Calculated properties

Within r2SCAN+rVV10 with HSE06 band edges, MgBr2 (0001) [P-3m1] on a Bi2Se3 (0001) [R-3m] substrate is found to have a VBM of MgBr2 relative to Bi2Se3 of -1.96 eV and a CBM of MgBr2 relative to Bi2Se3 of 3.28 eV. Within r2SCAN+rVV10 with HSE06 band edges, BaS (100) [Fm-3m] on a Mg2Si (110) [Fm-3m] substrate is found to have a VBM of BaS relative to Mg2Si of -2.45 eV and a CBM of BaS relative to Mg2Si of 0.0777 eV.